1. C11H14BrNO3 (space group P21): r²SCAN+SOC VB spin splitting 12 meV, conduction-band spin splitting Δ_c 5 meV
2. AuGeP (space group C2): r²SCAN+SOC VB spin splitting 93 meV, conduction-band spin splitting Δ_c 80 meV
3. ruthenium tetraoxide (space group C2/c): r²SCAN+SOC VB spin splitting 0.00 meV, linear spin-splitting coefficient for holes 0.00 eV Å, conduction-band spin splitting Δ_c 0.00 meV, conduction-band spin-splitting coefficient α 0.00 eV Å
4. O7SeTe2 (space group Pmn21): r²SCAN+SOC VB spin splitting 1 meV, linear spin-splitting coefficient for holes 0.05 eV Å, conduction-band spin splitting Δ_c 15 meV